PET-OMat-S (machine-learned potential) predicts that a (112̄0) slab of In₅NP₃As (R3m) (6.1 Å slab) has a surface energy γ of 0.52 J/m^2.

WC gives a (001) slab of Ti₃W (Cmcm) (6.6 Å slab) an electron work function of 3.93 eV.

DFT (r2SCAN) predicts that the (101) surface of Zr4PtGa (P4/mcc) (4.2 Å film) has an electron work function of 3.72 eV.

DFT (r2SCAN) predicts that Sb replacing Se (Sb_Se) (site 3 of 4) in HfZr₂TaSe₈ (P2/m) (1-in-16 replacement) has a D(E) averaged from about 0.4 eV below to about 0.4 eV above EF of 0.257 states/eV per atom.

optB88-vdW predicts that a (100) slab of BaMg₂AgGa (I4mm) (9.3 Å slab) has an electron work function of 3.33 eV.

hybrid DFT (HSE06) gives a (001) slab of antiferroelectric potassium cyanide (5.3 Å slab) an ionization potential (IP) of 7.38 eV.

PBEsol+D3(BJ) gives As replacing O (As_O) (next to 1 Te) in γ-tellurium dioxide (1-in-16 replacement) (remark: doubtful: it includes the strain energy of another functional's geometry) a substitutional energy of 4.46 eV.

HSE06+D3(BJ) predicts that SeS7 (P1) (remark: doubtful) has a direction-averaged hole mass mh (harmonic mean) of 1.151 m₀.

DFT (PBEsol) gives Bi replacing Ca (Bi_Ca) in dicalcium aluminate (Ca₂Al₂O₅) (Ima2) (1-in-8 replacement) a calculated widest band gap in the vicinity of the Fermi level of 2.272 eV and a calculated electronic gap between occupied and empty levels of 0.627 eV.

PET-OMat-S (machine-learned potential) gives Ru₄NiAl₂Ge₃ (Cm) a heat of formation of -0.40 eV/atom.

PET-OMAD-S (machine-learned potential) gives Ag replacing Ca (Ag_Ca) in CaTiSb₂ (R3m) (1-in-7 replacement) a substitutional energy of 2.39 eV.

DFT (r2SCAN) predicts that Cu replacing Mg (Cu_Mg) in Mg₂Cd₃S₄Te (I4̄m2) (x_Cu = 25%) has an a-axis length of 4.199 angstrom, a c-axis length of 28.76 angstrom, an average distance from the dopant site to its 4 nearest neighbors of 2.330 angstrom and a relative change in mean atomic volume of -2.340 %.

DFT (r2SCAN) gives TiFe₂Ir (F4̄3m) (remark: doubtful) an a-axis length of 5.985 angstrom.

DFT (PBEsol) predicts that a (010) slab of GeSi₃C₃Sn (Amm2) (6.9 Å slab) has an electron work function of 4.78 eV.

DFT (r2SCAN) predicts that a neutral vacant Fe site (Va_Fe) in FeCo₃PtNi₃ (R3̄m) (32-atom simulation cell) (remark: doubtful) has a total magnetic moment per cell of 41.52 μB.

DFT (PBEsol) gives neutral antisite Pd on the Sr sublattice (Pd_Sr) (16-fold site) in Sr₃Pd₈Au (C2/m) (36-atom simulation cell) a D(E) averaged from about 0.4 eV below to about 0.4 eV above EF of 0.751 states/eV per atom.